| Crystal | Space group | Case | Method | Remark | Result |
|---|---|---|---|---|---|
| cubic CaSiO$_3$ perovskite | Pm$\bar{3}$m | - | r2SCAN meta-GGA | - | Hill-averaged shear modulus G$_H$ 170.8 GPa; Young's modulus (Voigt–Reuss–Hill average) 415.4 GPa; C11 391.1 GPa; C12 169.8 GPa; C44 228.6 GPa |
| Ni$_3$Te$_4$ | R$\bar{3}$m | - | MACE-MPA-0 (machine-learned potential) | - | Hill-averaged shear modulus G$_H$ 18.15 GPa; Young's modulus (Voigt–Reuss–Hill average) 49.11 GPa; Poisson's ratio from the Hill-averaged bulk and shear moduli 0.353; longitudinal wave velocity of the polycrystalline aggregate 3.221 km s⁻¹; transverse acoustic velocity v$_T$ in polycrystalline form 1.535 km s⁻¹; θ$_D$ from the mean sound velocity 185.9 K |
| Nb$_7$Sn | I4/mmm | - | MACE-MPA-0 (machine-learned potential) | - | Hill-averaged shear modulus G$_H$ 38.83 GPa; Young's modulus (Voigt–Reuss–Hill average) 108.6 GPa; C11 232.7 GPa; C12 171.5 GPa; C13 145.8 GPa; C33 214.9 GPa |
| Nb8Pd | Fmmm | - | GFN1-xTB (tight binding) | - | Hill-averaged shear modulus G$_H$ 37.91 GPa; Young's modulus (Voigt–Reuss–Hill average) 100.9 GPa; Poisson's ratio from the Hill-averaged bulk and shear moduli 0.331; longitudinal wave velocity of the polycrystalline aggregate 4.205 km s⁻¹; transverse acoustic velocity v$_T$ in polycrystalline form 2.113 km s⁻¹; θ$_D$ from the mean sound velocity 266.9 K |
| Ga$_2$Al$_4$Sb$_5$P | P3m1 | - | PET-OMat-S (machine-learned potential) | - | Hill-averaged shear modulus G$_H$ 28.66 GPa; Young's modulus (Voigt–Reuss–Hill average) 72.15 GPa; C11 90.37 GPa; C12 32.98 GPa; C13 24.14 GPa; C33 105.8 GPa |
| TaVNi12Ga2 | I4/mmm | - | MACE-MPA-0 (machine-learned potential) | - | Hill-averaged shear modulus G$_H$ 95.68 GPa; Young's modulus (Voigt–Reuss–Hill average) 247.0 GPa; C11 348.1 GPa; C12 94.73 GPa; C13 155.0 GPa; C33 267.4 GPa |
| CoCu$_5$Al$_4$ | P3m1 | - | SevenNet-l3i5 (machine-learned potential) | - | Hill-averaged shear modulus G$_H$ 40.55 GPa; Young's modulus (Voigt–Reuss–Hill average) 110.5 GPa; C11 199.3 GPa; C12 129.6 GPa; C13 89.48 GPa; C33 191.0 GPa |
| PdFeCo6 | Cmmm | - | PET-OMat-S (machine-learned potential) | - | Hill-averaged shear modulus G$_H$ 77.81 GPa; Young's modulus (Voigt–Reuss–Hill average) 202.6 GPa; Poisson's ratio from the Hill-averaged bulk and shear moduli 0.302; longitudinal wave velocity of the polycrystalline aggregate 5.455 km s⁻¹; transverse acoustic velocity v$_T$ in polycrystalline form 2.905 km s⁻¹; θ$_D$ from the mean sound velocity 426.7 K |
| KFeHf$_2$O$_6$ | Amm2 | - | PET-OMat-S (machine-learned potential) | not the ground state | Hill-averaged shear modulus G$_H$ 53.72 GPa; Young's modulus (Voigt–Reuss–Hill average) 142.0 GPa; Poisson's ratio from the Hill-averaged bulk and shear moduli 0.322; longitudinal wave velocity of the polycrystalline aggregate 5.617 km s⁻¹; transverse acoustic velocity v$_T$ in polycrystalline form 2.878 km s⁻¹; θ$_D$ from the mean sound velocity 397.9 K |
| CuTlS$_2$ | P$\bar{4}$m2 | - | BEEF-vdW | - | Hill-averaged shear modulus G$_H$ 19.24 GPa; Young's modulus (Voigt–Reuss–Hill average) 51.23 GPa; C11 83.62 GPa; C12 25.56 GPa; C13 42.99 GPa; C33 64.68 GPa |
| Rh2Al2Si | P-3m1 | on the lattice of Co2Al2Si | MACE-MPA-0 (machine-learned potential) | - | Hill-averaged shear modulus G$_H$ 99.13 GPa; Young's modulus (Voigt–Reuss–Hill average) 271.7 GPa; C11 458.7 GPa; C12 299.7 GPa; C13 272.4 GPa; C33 546.6 GPa |
| CsSnH | P21/m | - | r2SCAN meta-GGA | - | Hill-averaged shear modulus G$_H$ 5.33 GPa; Young's modulus (Voigt–Reuss–Hill average) 13.97 GPa; Poisson's ratio from the Hill-averaged bulk and shear moduli 0.312; longitudinal wave velocity of the polycrystalline aggregate 2.182 km s⁻¹; transverse acoustic velocity v$_T$ in polycrystalline form 1.141 km s⁻¹ |
| Fe7Ni | Pmmm | - | EAM (force field) | - | Hill-averaged shear modulus G$_H$ 72.36 GPa; Young's modulus (Voigt–Reuss–Hill average) 189.2 GPa; Poisson's ratio from the Hill-averaged bulk and shear moduli 0.308; longitudinal wave velocity of the polycrystalline aggregate 5.719 km s⁻¹; transverse acoustic velocity v$_T$ in polycrystalline form 3.014 km s⁻¹; θ$_D$ from the mean sound velocity 441.7 K |
| Y$_2$PdCu$_3$Ga$_4$ | P$\bar{4}$m2 | - | PET-OMat-S (machine-learned potential) | - | Hill-averaged shear modulus G$_H$ 33.63 GPa; Young's modulus (Voigt–Reuss–Hill average) 90.08 GPa; C11 116.0 GPa; C12 74.52 GPa; C13 82.39 GPa; C33 136.7 GPa |
| CaRhC | P42/mmc | - | SevenNet-l3i5 (machine-learned potential) | doubtful: it relaxed to a cell whose proportions differ from the given one's by over 8% | Hill-averaged shear modulus G$_H$ 45.11 GPa; Young's modulus (Voigt–Reuss–Hill average) 116.4 GPa; C11 349.6 GPa; C12 57.39 GPa; C13 53.96 GPa; C33 64.30 GPa |
| Fe$_6$CoRh | P$\bar{4}$m2 | - | MACE-MPA-0 (machine-learned potential) | - | Hill-averaged shear modulus G$_H$ 79.52 GPa; Young's modulus (Voigt–Reuss–Hill average) 206.2 GPa; C11 335.6 GPa; C12 88.15 GPa; C13 86.61 GPa; C33 328.0 GPa |
| BeHgGe$_2$As$_4$ | Ama2 | - | PET-OMAD-S (machine-learned potential) | - | Hill-averaged shear modulus G$_H$ 34.23 GPa; Young's modulus (Voigt–Reuss–Hill average) 87.05 GPa; highest Gamma-point phonon wavenumber of the calculated cell 541.0 cm⁻¹; total energy with respect to the I$\bar{4}$2m-ordered phase 6.202 meV per atom; Poisson's ratio from the Hill-averaged bulk and shear moduli 0.272; longitudinal wave velocity of the polycrystalline aggregate 4.220 km s⁻¹ |
| Hg8S6TeSe | Pm | - | Stillinger-Weber (force field) | - | Hill-averaged shear modulus G$_H$ 21.41 GPa; Young's modulus (Voigt–Reuss–Hill average) 57.61 GPa; Poisson's ratio from the Hill-averaged bulk and shear moduli 0.345; longitudinal wave velocity of the polycrystalline aggregate 3.394 km s⁻¹; transverse acoustic velocity v$_T$ in polycrystalline form 1.649 km s⁻¹; θ$_D$ from the mean sound velocity 185.2 K |
| Zr$_8$NiRuGa$_2$ | P422 | - | r2SCAN meta-GGA | - | Hill-averaged shear modulus G$_H$ 22.17 GPa; Young's modulus (Voigt–Reuss–Hill average) 62.50 GPa; C11 175.5 GPa; C12 103.7 GPa; C13 83.29 GPa; C33 151.9 GPa |
| VPd | P4/mmm | - | PET-OMat-S (machine-learned potential) | - | Hill-averaged shear modulus G$_H$ 92.83 GPa; Young's modulus (Voigt–Reuss–Hill average) 238.2 GPa; C11 371.2 GPa; C12 66.16 GPa; C13 111.8 GPa; C33 326.6 GPa |
| Nb$_3$Ru$_5$Ir$_4$ | Pmmm | with the lattice vectors of Nb$_3$Ru$_5$Co$_4$ | MACE-MPA-0 (machine-learned potential) | - | Hill-averaged shear modulus G$_H$ 192.6 GPa; Young's modulus (Voigt–Reuss–Hill average) 511.0 GPa; Poisson's ratio from the Hill-averaged bulk and shear moduli 0.326; longitudinal wave velocity of the polycrystalline aggregate 6.910 km s⁻¹; transverse acoustic velocity v$_T$ in polycrystalline form 3.508 km s⁻¹; θ$_D$ from the mean sound velocity 488.9 K |
| Cd$_7$MgS$_7$Se | R3m | - | SevenNet-l3i5 (machine-learned potential) | - | Hill-averaged shear modulus G$_H$ 15.62 GPa; Young's modulus (Voigt–Reuss–Hill average) 42.56 GPa; C11 77.74 GPa; C12 41.66 GPa; C13 36.78 GPa; C33 79.57 GPa |
| In2SnGeTe4 | P-1 | P-1 order | MACE-MPA-0 (machine-learned potential) | - | Hill-averaged shear modulus G$_H$ 17.46 GPa; Young's modulus (Voigt–Reuss–Hill average) 45.64 GPa; highest Gamma-point phonon wavenumber of the calculated cell 121.9 cm⁻¹; total energy with respect to the P2/m-ordered phase -0.255 meV per atom; Poisson's ratio from the Hill-averaged bulk and shear moduli 0.307; longitudinal wave velocity of the polycrystalline aggregate 3.143 km s⁻¹ |
| MnFe$_5$Pt$_6$ | Cmmm | - | SevenNet-0 (machine-learned potential) | not the ground state | Hill-averaged shear modulus G$_H$ 43.38 GPa; Young's modulus (Voigt–Reuss–Hill average) 116.0 GPa; Poisson's ratio from the Hill-averaged bulk and shear moduli 0.337; longitudinal wave velocity of the polycrystalline aggregate 3.429 km s⁻¹; transverse acoustic velocity v$_T$ in polycrystalline form 1.700 km s⁻¹; θ$_D$ from the mean sound velocity 236.4 K |
| ordered HgS$_{0.75}$Te$_{0.25}$ | Pm | with the lattice vectors of Cd$_4$S$_3$Te | Stillinger-Weber (force field) | - | Hill-averaged shear modulus G$_H$ 20.33 GPa; Young's modulus (Voigt–Reuss–Hill average) 54.89 GPa; Poisson's ratio from the Hill-averaged bulk and shear moduli 0.350; longitudinal wave velocity of the polycrystalline aggregate 3.334 km s⁻¹; transverse acoustic velocity v$_T$ in polycrystalline form 1.603 km s⁻¹; θ$_D$ from the mean sound velocity 179.0 K |
| ordered ZrSe$_{0.75}$S$_{0.25}$ | C2 | - | GFN1-xTB (tight binding) | - | Hill-averaged shear modulus G$_H$ 29.91 GPa; Young's modulus (Voigt–Reuss–Hill average) 76.35 GPa; Poisson's ratio from the Hill-averaged bulk and shear moduli 0.276; longitudinal wave velocity of the polycrystalline aggregate 3.977 km s⁻¹; transverse acoustic velocity v$_T$ in polycrystalline form 2.211 km s⁻¹; θ$_D$ from the mean sound velocity 263.6 K |
| MnAl2GeO6 | R3 | - | HSE06 hybrid DFT | - | Hill-averaged shear modulus G$_H$ 113.1 GPa; Young's modulus (Voigt–Reuss–Hill average) 290.1 GPa; C11 416.4 GPa; C12 173.9 GPa; C13 113.5 GPa; C33 376.6 GPa |
| Sc2Pd4ZnIn | C2 | - | PET-OMAD-S (machine-learned potential) | - | Hill-averaged shear modulus G$_H$ 30.03 GPa; Young's modulus (Voigt–Reuss–Hill average) 83.53 GPa; highest Gamma-point phonon wavenumber of the calculated cell 236.8 cm⁻¹; total energy with respect to the R$\bar{3}$m-ordered phase -0.148 meV per atom; Poisson's ratio from the Hill-averaged bulk and shear moduli 0.391; longitudinal wave velocity of the polycrystalline aggregate 4.339 km s⁻¹ |
| CaPuO$_4$ | R$\bar{3}$m | - | DFT (PBEsol) | - | Hill-averaged shear modulus G$_H$ 47.64 GPa; Young's modulus (Voigt–Reuss–Hill average) 128.9 GPa; C11 200.1 GPa; C12 148.2 GPa; C13 99.41 GPa; C33 226.6 GPa |
| Mg$_2$GaBiO$_6$ | R3 | - | r2SCAN meta-GGA | - | Hill-averaged shear modulus G$_H$ 86.36 GPa; Young's modulus (Voigt–Reuss–Hill average) 220.5 GPa; C11 293.8 GPa; C12 118.9 GPa; C13 97.50 GPa |
| La$_2$Mg$_5$Si$_3$ | P4mm | - | PET-MAD-S 1.6 (machine-learned potential) | - | Hill-averaged shear modulus G$_H$ 38.43 GPa; Young's modulus (Voigt–Reuss–Hill average) 94.90 GPa; C11 109.2 GPa; C12 42.99 GPa; C13 34.22 GPa; C33 97.46 GPa |
| CdPbAs$_2$ | I$\bar{4}$2d | - | optB88-vdW | - | Hill-averaged shear modulus G$_H$ 16.80 GPa; Young's modulus (Voigt–Reuss–Hill average) 44.38 GPa; C11 54.88 GPa; C12 35.04 GPa; C13 34.07 GPa; C33 55.87 GPa |